First-principles data

Formula; Space group; Case; Functional; Result
Ti2In; Cmcm; -; DFT-r2SCAN; "lattice constant a 3.134 Å; lattice constant b 14.55 Å; lattice constant c 4.839 Å; density 6.338 g/cm³; mean distance to the nearest neighbour 2.814 Å"
Y2ZnIn; P4/mmm; -2.4% uniaxial strain along [001]; DFT-r2SCAN; "lattice constant a 3.666 Å; lattice constant c 7.239 Å; density 6.111 g/cm³; mean distance to the nearest neighbour 3.128 Å; shortest distance from Y to its first shell of neighbours 3.093 Å; longest distance from Y to its first shell of neighbours 3.862 Å"
Mg4SeTe3; I-42m, tetragonal; biaxial ε_∥ = +0.8%, (001) plane; DFT-r2SCAN; "lattice constant a 6.389 Å; lattice constant c 12.51 Å; density 3.636 g/cm³; mean distance to the nearest neighbour 2.678 Å; shortest distance from Mg to its first shell of neighbours 2.607 Å; longest distance from Mg to its first shell of neighbours 2.810 Å"
La3GeSe2; C2/m, monoclinic; -; DFT-r2SCAN; "lattice constant a 7.558 Å; lattice constant b 13.12 Å; lattice constant c 4.383 Å; density 6.072 g/cm³; mean distance to the nearest neighbour 3.062 Å; mean distance from Se to its 6 nearest neighbours 3.108 Å"